Computed values

hexagonal cesium graphite (P6/mmm, #191); DFT-r2SCAN; E_f: -0.1 eV atom⁻¹; vs experimental value: CsC8 (phase not stated): formation enthalpy = -83.2 kJ/mol
hexagonal ZnK2SbCl (P63/mmc, #194); DFT-HSE06; E_f: -1.1 eV atom⁻¹
tetragonal CrCd3Se4 (P-42m, #111); DFT-r2SCAN; E_f: -0.7 eV atom⁻¹
Th3C2As (P63/mmc); DFT-r2SCAN; E_f: -0.8 eV atom⁻¹